| Crystal | Symmetry | System | Method | Remark | Result |
|---|---|---|---|---|---|
| rutile germanium(IV) oxide | #136 | B interstitial | DD-RSH-CAM | a lower state may be missing; the host's gap may be too wide; this method missed its lab check | ε(+/3+) − Ev 4.37 eV; Ec − ε(+/3+) 0.86 eV |
| gaseous Fe(CO)4(PH3) | - | name: tetracarbonyl(phosphine)iron | B2GP-PLYP-D3(BJ)//ωB97X-D3(BJ) | not checked against measurements; spin-contaminated | vertical detachment energy of the anion (weakly bound fragments) 2.57 eV |
| amorphous SiO2 with 4.1 OH per nm² | - | reaction O-[C3H9Si]* + Hf(OtBu)4 → O-Hf(OtBu)3* + [C3H9Si]OtBu (Hf(OtBu)4 = tetrakis(tert-butoxo)hafnium) at a full inhibitor layer of (dimethylamino)trimethylsilane (bound by SiMe3(NMe2) + H* → SiC3H9* + C2H7N; 2.8 per nm²), 1.45 nm² cell, gas at 10 Pa | transition-state theory on rev-vdW-DF2//r²SCAN+rVV10 | not checked against measurements; one patch of a glass that a learned potential made; the slab has a lower form; with estimated vibrations | log10 of the rate constant from the adsorbed state in s⁻¹ at 250 °C -20.5 |
| m-hafnium(IV) oxide | - | Ni substitutional on Hf, net spin 1 μB at charge -1 and 2 μB at charge -2 | HISS + one-dimensional multiphonon theory with HSE06 coupling | the spin is unsure; the host also self-traps holes; near or past the s-wave limit, so it only shows fast capture; depends on where the coupling is taken; such values missed their lab check badly, and real capture can be far faster | σp(T = 300 K) for direct multiphonon capture of a hole at a defect of charge -2 1.6e-14 cm² |
| adsorbate-free Cu(111) | - | surface Cu atom (bonded to 9 Cu, and to Si of the adsorbate; level with the adsorbate-free surface's top heavy atom; Cu-Cu 2.50 to 2.59 Å, Cu-adsorbate Si 2.57 Å) beside reacted SiH3(NiPr2) (split into C6H16NSi (on Cu) and H (on Cu)), coverage 1.14 per nm² | r²SCAN on r²SCAN+rVV10 geometries | other products may be lower | ground-state Bader charge of Cu 0.01 e; Cu Bader charge (core-hole state, incl. hole charge) 0.50 e |
| interstitial O₂ in amorphous In-Ga-O (In:Ga = 3:1) | - | at a site beside a void where it rests at charge 0 as a triplet O2 molecule, with O bonded to In at 2.64 Å, and O bonded to In at 2.51 Å, In at 2.51 Å, Fermi level at the conduction band minimum, against O2 gas | HISS | a learned potential made the glass; not checked against measurements, and a related check on crystals missed; without dispersion; one site in one model; includes a lasting rearrangement of the glass | formation energy at charge -1 -0.51 eV; formation energy at charge -2 -1.10 eV |
| amorphous In-Ga-Zn oxide (In:Ga:Zn = 4:2:3) | - | In atom (with a share of the trapped electrons; neighbours O at 2.07, 2.09, 2.13 and 2.61 Å; nearest metal In at 2.75 Å; 3.02 Å from the defect) at interstitial H (charge -1; as a hydroxyl; nearest metals In at 2.6 Å, In at 2.7 Å, In at 3.0 Å, Zn at 3.0 Å and In at 3.2 Å) | DFT (r2SCAN) | not checked against measurements; a learned potential made the glass; metals trap two of the electrons, and in HSE06 such forms are almost never as stable as charge +1; without the cell's charged background, about 0.2 eV higher per unit of positive charge; with the core hole its sign may differ | initial-state In 1s core-level shift (CLS) from the mean In binding energy in the defect-free film -0.05 eV; initial-state chemical shift of the In 1s XPS binding energy from the same atom's defect-free value 0.27 eV |
| N on O's site in amorphous InGaZnO4 | - | - | HISS | a learned potential made the glass; not checked against measurements, and a related check on crystals missed; a single hole may be bound too weakly | standard deviation over sites of the effective correlation energy U 0.59 eV |
| Ca2Pd3Ge | R-3m | - | DFT (r2SCAN) | not checked against measurements | total Fermi surface area, summed over both spins 14.9 Å⁻²; mean Fermi velocity vF 7.28 ×10⁵ m/s; density of states at the Fermi level 0.264 states/(eV atom) |
| substitutional Cl on the O site in amorphous In-Zn-O (In:Zn = 2:1) | - | - | hybrid DFT (HSE06) | a learned potential made the glass; not checked against measurements; some sites trap no further electrons; some of its traps are shallow in r2SCAN, and may ionise in a larger cell | transition energy E(+1/-1), standard deviation over sites 0.43 eV |
| the intrinsic stacking fault on (111) in a random zinc-blende Zn0.833Be0.167Se alloy | - | without segregation | PBEsol on r²SCAN geometries | the same calculation in r2SCAN missed its lab check | γSF 19.8 mJ/m² |
| gas-phase dissociative ionization e⁻ + TiMeCl → TiCl⁺ + CH3 + 2 e⁻ | - | - | CCSD(T)//ωB97X-D3(BJ) | not checked against measurements | reaction threshold energy from thermochemistry at 0 K 9.84 eV |
| amorphous In₂O₃ (a-In₂O₃) | - | O atom (bonded to 4 In at 2.12 to 2.31 Å), defect-free, quenched sample 1 | r²SCAN with semicore states | such values missed their lab check; a learned potential made the glass | NQCC C_Q for ¹⁷O 3.47 MHz |
| Pt(MeCp)(CH3)3 adsorbed on Si-terminated PtSi(011) (axes b < a < c) precovered with 3.8 N(CH3)2 per nm² | - | 1.58 nm² cell | rev-vdW-DF2 | this method missed its lab check on clean surfaces | surface binding energy of the adsorbate, Eb (negative if bound) -0.51 eV |
| amorphous SiBCN with 8% H (modelled as Si28B24N54C8H10) | - | reaction B-N + H2 → B-H + H-N of one molecule with one B-N bond, at one 1.49 Å bond picked as typical, with the attacked B bonded to 2 N and 1 C, and the leaving N to 1 B and 2 Si at angles of 104° and 129° to the bond | r²SCAN+rVV10 | not checked against measurements; the glass is a bond-switching model; this glass's gap and easiest reactions may be those of defects | pre-reactive complex energy relative to the separated reactants (free molecule and empty glass) -0.16 eV |
| c-elemental silicon | - | substitutional Hf impurity, neutral, Hf relaxed off the site | DFT (PBEsol) | from a small supercell, whose images affect the defect strongly | Hf–Si distance for the 3 nearest Si atoms among the neighbors of Hf and of its initial site 2.52 Å; Hf–Si stretching force constant for the 3 nearest Si atoms among the neighbors of Hf and of its initial site 9.6 eV/Å²; Hf–Si distance (4th nearest Si among the neighbors of Hf and of its original site) 2.84 Å; stretching constant k(Hf–Si) for the 4th nearest Si among atoms neighboring Hf or its starting site 2.9 eV/Å²; distance r(Hf–Si) to the 5th–7th closest Si (counting the neighbours of Hf and those of its starting position) 3.07 Å; Hf–Si stretching force constant for the 5th to 7th nearest Si among the neighbors of Hf and of its initial site 1.1 eV/Å² |